First-principles data

At the LDA level, Cu3Au-type VPt3 (111) (4.5 Å film) shows a density of states within about 0.2 eV of the Fermi level of 1.041 states/eV per atom and a largest spin moment on one atom of 0.000 μB.

According to PBE, orthorhombic ordered Zr0.5Ti0.5Si (010) [Pmn2_1] (13.5 Å film) has a density of states within about 0.2 eV of the Fermi level of 0.568 states/eV per atom.

According to revPBE, the (111) surface of Ti [Fm-3m] (4.7 Å film) has a density of states within about 0.2 eV of the Fermi level of 2.110 states/eV per atom.

At the PBE level, a 2D sheet of monoclinic CoMoS2Se2 [Cm] (1 layer) shows a density of states within about 0.2 eV of the Fermi level of 0.581 states/eV per atom, a spin polarisation near the Fermi level of 47.61 % and a largest spin moment on one atom of 0.673 μB.

According to WC, the (010) facet of orthorhombic hafnium tantalum carbide (Hf2Ta3C5) [Immm] (4.5 Å film) (remark: doubtful) has a density of states within about 0.2 eV of the Fermi level of 0.240 states/eV per atom.

At the PBEsol level, the (100) facet of tetragonal strontium copper nickel arsenide (SrCuNiAs2) [I-4m2] (4.1 Å film) (remark: doubtful) shows a density of states within about 0.2 eV of the Fermi level of 0.334 states/eV per atom.

At the PW91 level, a thin film exposing the (001) face of manganese oxide (MnO) (about 11 Å thick, with Mg for the outermost Mn) shows a density of states within about 0.2 eV of the Fermi level of 0.259 states/eV per atom, a spin polarisation near the Fermi level of 34.60 % and a largest spin moment on one atom of 4.424 μB.

According to PBE, orthorhombic Ni-Al compound NiAl5 (100) [Cmmm] (3.9 Å film) (remark: doubtful) has a density of states within about 0.2 eV of the Fermi level of 0.502 states/eV per atom.